1. rhenium ditelluride (P6_3/mmc, No. 194): DFT-LDA atomic volume 24.7 Å^3/atom